DFT results

formula; symmetry; system; measured; theory; remark; result
GeSi5N8; Pm; -1.5% uniaxial strain along [010]; -; GFN1-xTB (tight binding); -; effective mass of electrons 0.89 m_0
Ag1 Cu3 O2; R-3m; at 16 GPa; -; GW (G₀W₀@PBE); doubtful: the step to a band edge, which was taken from another method's bands, may not hold here; calculated smallest valence-to-conduction band gap at the same k-point 1.023 eV
MnFe2Co; Cmmm; -; -; SCAN; -; net magnetization 1.85 μB/atom
HfZrO4; Pc; +3% biaxial strain in the (001) plane, other dimensions held; -; GGA-PBE; doubtful; effective mass of electrons 1.72 m_0
WTiO4; I-4m2; -1.5% biaxial strain in the (001) plane; -; GGA-PBE; -; V/N 10.9 Å³/atom
Al4 Ge1 O8; C2/m; -; -; GGA-PBEsol; -; V/N 10.0 Å³/atom
ScGaSb2; P3m1; -; -; SCAN; -; ΔEf -0.26 eV/atom
Co1 Cu1 Pt1; P3m1; +0.8% biaxial strain in the (0001) plane; -; EAM (force field); -; V/N 12.5 Å³/atom
Bi1 Sb3 Se1 Te5; R3m; -; -; PBE+D3(BJ); -; V/N 31.1 Å³/atom
ordered GaSe0.75S0.25; P3m1; +2% biaxial strain in the (0001) plane; -; PBE+D3(BJ); -; V/N 24.4 Å³/atom
SrTiO3; Amm2; -; SrTiO3 (Pm-3m): formation enthalpy = -1672.4 kJ/mol, or -3.4666 eV/atom (298 K); GGA-PBEsol; -; ΔEf -3.24 eV/atom
Ca1 Fe2 Hf1 O6; R32; at 1.5 GPa; -; GGA-PBEsol; -; calculated energy band gap 0.00 eV
PbZrO2Se; P4/mmm; -; -; optB88-vdW; -; effective mass of electrons 0.13 m_0
Mo1 Nb1 O8 Ti1 W1; Pm; -; -; GGA-PBEsol; -; DOS near EF (about ±0.4 eV) 0.498 states/eV per atom
Ge2Sb2Se5; Cm; -; -; r²SCAN; -; mean first-shell distance at the Se site 2.886 Å
Nb1 S7 Se1 W3; Pm; -; -; PBE+D3(BJ); -; V/N 17.9 Å³/atom